DFT results

According to PBEsol on HSE06 geometries, a Sr–Si defect pair (Sr_{Hf}–Si_{Hf}) in ordered Hf0.5Zr0.5O2 in Pc (polar orthorhombic phase, Hf and Zr in alternate (001) planes, charge -1, spin 1/2, about C1 symmetry, nucleus: Zr with 7 O at 2.06 to 2.34 Å, 2.15 Å from the atom with the most spin) (remark: this charge is never the stable one; the isotropic part is numerically unsure by about 3 MHz; the isotropic part lacks core polarization) has a ⁹¹Zr isotropic hyperfine coupling constant of 0.58 MHz. At the PBEsol on HSE06 geometries level, a Hg-on-Zr substitution (Hg_{Zr}) in monoclinic zirconia (charge -1, spin 1/2, about C1 symmetry, nucleus: Zr with 7 O at 2.01 to 2.33 Å, 4.67 Å from the atom with the most spin) (remark: this charge is never the stable one; the isotropic part is numerically unsure by about 3 MHz; the isotropic part lacks core polarization) shows a ⁹¹Zr isotropic hyperfine coupling constant of -14.4 MHz.